DFT results

A substitutional carbon impurity at the nitrogen site in Hf1 N2 Sc1 (P63/mmc) (on 1 of 16 sublattice sites) was studied in r2SCAN, where its ΔE_sub equals 2.02 eV. A substitutional manganese impurity at the nickel site (site 2 of 3) in Al2 Hf2 Ni3 Pd1 (P-4m2) (on 1 of 12 sublattice sites) was studied in r2SCAN, where its ΔE_sub equals 0.97 eV. Within r2SCAN, C substituting for N (site 3 of 3) in In4AlN5 (I-4m2) (1 in 25) is found to have a ΔE_sub of 3.59 eV. Within r2SCAN, a substitutional aluminum impurity at the germanium site (site 3 of 3) in Ge3 Rh4 Si1 (Pm) (on 1 of 12 sublattice sites) is found to have a ΔE_sub of -0.39 eV.